Simulation summary

At the r2SCAN level, the Hg-Tl compound Hg3Tl (space group Pm-3m, No. 221) shows a logarithmic mean energy of the phonons that couple in r2SCAN of 2.9 meV, a London penetration depth without defects in r2SCAN of 45 nm, a coherence length without defects in r2SCAN of 204 nm, a spread of the superconducting gap over the Fermi surface in r2SCAN of 18 % and a product of λ and the phonons' mean square energy in r2SCAN of 20 meV².
At the r2SCAN level, LiZnAl2 (space group P4/mmm) shows a logarithmic mean energy of the phonons that couple in r2SCAN of 21.5 meV, a London penetration depth without defects in r2SCAN of 27 nm, a coherence length without defects in r2SCAN of 2822 nm and a product of λ and the phonons' mean square energy in r2SCAN of 283 meV².
According to r2SCAN, rock-salt lanthanum monoxide (space group Fm-3m, No. 225) has a logarithmic mean energy of the phonons that couple in r2SCAN of 15.1 meV, a London penetration depth without defects in r2SCAN of 43 nm, a coherence length without defects in r2SCAN of 35 nm, a spread of the superconducting gap over the Fermi surface in r2SCAN of 22 % and a product of λ and the phonons' mean square energy in r2SCAN of 444 meV².
At the r2SCAN level, ruthenium iridium boride (RuIrB4) (space group Pmm2, No. 25) shows a logarithmic mean energy of the phonons that couple in r2SCAN of 7.3 meV, a London penetration depth without defects in r2SCAN of 91 nm, a coherence length without defects in r2SCAN of 4 nm, a spread of the superconducting gap over the Fermi surface in r2SCAN of 24 % and a product of λ and the phonons' mean square energy in r2SCAN of 1782 meV².
According to r2SCAN, the Ca-Ag-Al compound Ca2AgAl7 (space group P4mm, No. 99) has a logarithmic mean energy of the phonons that couple in r2SCAN of 20.1 meV and a product of λ and the phonons' mean square energy in r2SCAN of 151 meV².
At the r2SCAN level, lithium tin selenide (LiSn2Se3) (space group Immm, No. 71) shows a logarithmic mean energy of the phonons that couple in r2SCAN of 9.7 meV, a London penetration depth without defects in r2SCAN of 81 nm, a coherence length without defects in r2SCAN of 26 nm, a spread of the superconducting gap over the Fermi surface in r2SCAN of 28 % and a product of λ and the phonons' mean square energy in r2SCAN of 166 meV².
At the r2SCAN level, Ir3Te5Se (space group P31m, No. 157) shows a logarithmic mean energy of the phonons that couple in r2SCAN of 9.2 meV, a London penetration depth without defects in r2SCAN of 66 nm, a coherence length without defects in r2SCAN of 48 nm, a spread of the superconducting gap over the Fermi surface in r2SCAN of 27 % and a product of λ and the phonons' mean square energy in r2SCAN of 155 meV².
According to r2SCAN, the Cu-In compound CuIn2 (space group Fm-3m, No. 225) has a logarithmic mean energy of the phonons that couple in r2SCAN of 11.8 meV and a product of λ and the phonons' mean square energy in r2SCAN of 61 meV².
According to r2SCAN, the Cu-Tl-Al-Pb compound Cu3Tl2Al8Pb2 (space group I4/mmm, No. 139) has a logarithmic mean energy of the phonons that couple in r2SCAN of 6.1 meV, a London penetration depth without defects in r2SCAN of 49 nm, a coherence length without defects in r2SCAN of 402 nm, a spread of the superconducting gap over the Fermi surface in r2SCAN of 109 % and a product of λ and the phonons' mean square energy in r2SCAN of 166 meV².
According to r2SCAN, the Hf-Tc-Zn compound Hf3Tc2Zn (space group P-3m1, No. 164) has a logarithmic mean energy of the phonons that couple in r2SCAN of 14.7 meV and a product of λ and the phonons' mean square energy in r2SCAN of 73 meV².
At the r2SCAN level, C11b HfPd2 shows a logarithmic mean energy of the phonons that couple in r2SCAN of 10.8 meV and a product of λ and the phonons' mean square energy of 55 meV².
According to r2SCAN, perovskite Sc3AlN has a logarithmic mean energy of the phonons that couple in r2SCAN of 30.1 meV and a product of λ and the phonons' mean square energy in r2SCAN of 221 meV².
According to r2SCAN, CuPH (space group P4/nmm) has a logarithmic mean energy of the phonons that couple in r2SCAN of 19.9 meV, a London penetration depth without defects in r2SCAN of 47 nm, a coherence length without defects in r2SCAN of 5468 nm and a product of λ and the phonons' mean square energy in r2SCAN of 435 meV².
According to r2SCAN, PbThSe (space group P4/nmm) has a logarithmic mean energy of the phonons that couple in r2SCAN of 10.8 meV and a product of λ and the phonons' mean square energy in r2SCAN of 32 meV².
According to r2SCAN, Nb4CoBe (space group P4/mcc) has a logarithmic mean energy of the phonons that couple in r2SCAN of 16.3 meV, a London penetration depth without defects in r2SCAN of 92 nm, a coherence length without defects of 12 nm, a spread of the superconducting gap over the Fermi surface in r2SCAN of 29 % and a product of λ and the phonons' mean square energy in r2SCAN of 436 meV².
At the r2SCAN level, thorium technetium silicide (ThTc2Si2) (space group I4/mmm, No. 139) shows a logarithmic mean energy of the phonons that couple in r2SCAN of 12.7 meV, a London penetration depth without defects in r2SCAN of 58 nm, a coherence length without defects in r2SCAN of 65 nm, a spread of the superconducting gap over the Fermi surface in r2SCAN of 69 % and a product of λ and the phonons' mean square energy in r2SCAN of 273 meV².
At the r2SCAN level, the Ti-Nb-Ga compound TiNb8Ga (space group R3m, No. 160) shows a logarithmic mean energy of the phonons that couple in r2SCAN of 14.1 meV, a London penetration depth without defects in r2SCAN of 89 nm, a coherence length without defects in r2SCAN of 14 nm, a spread of the superconducting gap over the Fermi surface in r2SCAN of 18 %, a product of λ and the phonons' mean square energy in r2SCAN of 310 meV² and a depairing current density without defects of 91 MA/cm².
At the r2SCAN level, scandium zirconium sulfide (Sc3Zr2S4) (space group P-3m1, No. 164) shows a logarithmic mean energy of the phonons that couple in r2SCAN of 17.6 meV, a London penetration depth without defects in r2SCAN of 58 nm, a coherence length without defects in r2SCAN of 96 nm, a spread of the superconducting gap over the Fermi surface in r2SCAN of 78 % and a product of λ and the phonons' mean square energy in r2SCAN of 295 meV².
According to r2SCAN, La2Ru4BP3 (space group P4mm) has a logarithmic mean energy of the phonons that couple in r2SCAN of 17.4 meV, a London penetration depth without defects in r2SCAN of 71 nm, a coherence length without defects in r2SCAN of 261 nm, a spread of the superconducting gap over the Fermi surface in r2SCAN of 65 % and a product of λ and the phonons' mean square energy in r2SCAN of 327 meV².
At the r2SCAN level, SrTl2 (space group P63/mmc) shows a logarithmic mean energy of the phonons that couple in r2SCAN of 6.6 meV and a product of λ and the phonons' mean square energy in r2SCAN of 17 meV².
At the r2SCAN level, molybdenum dihydride (space group Fm-3m, No. 225) shows a logarithmic mean energy of the phonons that couple in r2SCAN of 17.9 meV, a London penetration depth without defects in r2SCAN of 38 nm, a coherence length without defects in r2SCAN of 34 nm, a spread of the superconducting gap over the Fermi surface in r2SCAN of 41 % and a product of λ and the phonons' mean square energy in r2SCAN of 1483 meV².
According to r2SCAN, NaPdH3 (space group Pm-3m) has a logarithmic mean energy of the phonons that couple in r2SCAN of 92.5 meV, a London penetration depth without defects in r2SCAN of 33 nm, a coherence length without defects in r2SCAN of 5052 nm and a product of λ and the phonons' mean square energy in r2SCAN of 5104 meV².
According to r2SCAN, Th2Pb (space group I4/mmm) has a logarithmic mean energy of the phonons that couple in r2SCAN of 7.8 meV and a product of λ and the phonons' mean square energy of 33 meV².
At the r2SCAN level, SrCaRh4 (space group F-43m) shows a logarithmic mean energy of the phonons that couple in r2SCAN of 9.4 meV, a London penetration depth without defects in r2SCAN of 76 nm, a coherence length without defects in r2SCAN of 6 nm, a spread of the superconducting gap over the Fermi surface in r2SCAN of 19 % and a product of λ and the phonons' mean square energy in r2SCAN of 244 meV².
At the r2SCAN level, strontium cadmium germanide (SrCd2Ge2) (space group I4/mmm, No. 139) shows a logarithmic mean energy of the phonons that couple in r2SCAN of 7.2 meV, a London penetration depth without defects in r2SCAN of 75 nm, a coherence length without defects in r2SCAN of 47 nm, a spread of the superconducting gap over the Fermi surface in r2SCAN of 30 % and a product of λ and the phonons' mean square energy in r2SCAN of 138 meV².
At the r2SCAN level, AlB2-type niobium diboride shows a logarithmic mean energy of the phonons that couple in r2SCAN of 30.1 meV, a London penetration depth without defects in r2SCAN of 31 nm, a coherence length without defects in r2SCAN of 53 nm, a spread of the superconducting gap over the Fermi surface in r2SCAN of 50 % and a product of λ and the phonons' mean square energy in r2SCAN of 1532 meV².